4H-SiC in P63mc, Au on Si's site, 4H polytype, charge -3, on the Si site with 4 C at 1.89 to 1.90 Å by r²SCAN (remark: such values missed their lab check; the frozen core may make Si's shifts 10 to 20% too large) → initial-state Si 2p binding-energy shift from the perfect crystal (mean over 7 atoms 3.1 Å from the defect's centre, the lower in value of 2 sorts there) -1.40 eV, initial-state Si 2p binding-energy shift from the perfect crystal (mean over 4 atoms 3.1 Å from the defect's centre, the higher in value of 2 sorts there) -1.34 eV